First-principles data

formula, symmetry, system, functional, remark, surface energy [J/m2]
W₂Ca₂N₅, C2/m, "(110) surface plane, d_slab = 14.0 Å", hybrid DFT (HSE06), doubtful: it includes the strain energy of another functional's geometry, 1.21